Simulation summary

TiSi2 (Cmcm), N migration by the interstitial mechanism by RPBE on rescaled r2SCAN geometries (remark: not checked against measurements; an unconverged hop may be higher) → energy barrier to diffusion parallel to the (010) plane uncorrected for zero-point vibrations 1.02 eV, E_m in the (010) plane (incl. r2SCAN ZPE) 0.99 eV
monoclinic HfO2, Al–Ba complex (Al_Hf–Ba_Hf), defect charge of -3 by r2SCAN → QTAIM charge of a single O atom 4.1 Å away from the defect centre -1.35 e, QTAIM charge of a single O atom 4.5 Å away from the defect centre -1.35 e
Ge, S–Sb complex (S_Ge–Sb_Ge), experimental lattice constants, q = +1 by r2SCAN (remark: such values missed their lab check; one k-point can split like atoms by about 0.3 eV) → initial-state E_B(defective) − E_B(pristine) for Ge 2p, averaged over 3 atoms 2.7 Å from the defect center 0.80 eV, initial-state E_B(defective) − E_B(pristine) for Ge 2p, averaged over 3 atoms 3.8 Å from the defect center 0.15 eV, initial-state E_B(defective) − E_B(pristine) for Ge 2p, averaged over 5 atoms 4.0 Å from the defect center 0.32 eV, initial-state E_B(defective) − E_B(pristine) for Ge 2p, averaged over 3 atoms 4.4 Å from the defect center 0.14 eV, initial-state E_B(defective) − E_B(pristine) for Ge 2p, averaged over 3 atoms 5.1 Å from the defect center 0.17 eV
an extra Pt atom in amorphous Pd80Si20, relaxed from the largest voids, mean over sites by r2SCAN (remark: a learned potential made the glass) → Q_B(Pt) at the TS of the lowest-E_a hop -0.55 e, atomic volume of Pt from Bader analysis, saddle point of the easiest hop 18.1 Å³, atomic magnetic moment of Pt at the saddle of the minimum-barrier hop 0 Bohr magnetons, distance from Pt to its nearest atom at the easiest hop's saddle 2.39 Å
amorphous InGaZnO4 with 6.9 OH per nm², band of the Ga-O stretch of O bonded to two Ga and two Zn (one mode per cell) at the reacting site before the step O-H* + O-ZnEt* → (O)2Zn* + C2H6 (earlier: ZnEt2 binds at O-H and loses Et as C2H6), 1.2 nm² cell by PBEsol (remark: such values missed their lab check in r2SCAN+rVV10; one small patch, and a learned potential made the glass; less sure, as it couples to atoms that were held) → harmonic frequency 485 cm-1
α-quartz SiO2, S–Sn complex (S_O–Sn_Si), M_tot = 1 μ_B at q = +3, M_tot = 0 μ_B at q = +2, metastable state at q = +2 by HISS (remark: it has rearranged away from the named sites; one charge is never the lowest (negative U); an unsure charge correction; such values missed their lab check) → ΔE_rel at q = +3, initial geometry q = +2 1.64 eV, S_HR in charge state +3, from the geometry of charge state +2 63, effective phonon energy at charge +3, +3/+2 configuration coordinate 22 meV, ΔE_rel at q = +2, initial geometry q = +3 1.56 eV, S_HR in charge state +2, from the geometry of charge state +3 62, effective phonon energy at charge +2, +3/+2 configuration coordinate 21 meV
α-Ga2O3 (R-3c) with Ge on 1.56% of the Ga sites (6.5×10²⁰ cm⁻³), periodic array of neutral dopants, at the undoped r2SCAN lattice, no spin-orbit coupling by LAK on r2SCAN geometries (remark: not checked against measurements) → n/N_D 1
Mo(C6H6)2* fragmentation step giving Mo(C6H6)* + C6H6* on an Mo(321) slab by r2SCAN+rVV10//rev-vdW-DF2 (remark: the same calculation in rev-vdW-DF2 missed its lab check; close to its periodic image, so may depend on the cell's size; the barrier may be too low, as DFT didn't follow the whole path; DFT didn't follow the whole path; an earlier saddle may be higher) → E_TS relative to the gas-phase reactant -5.80 eV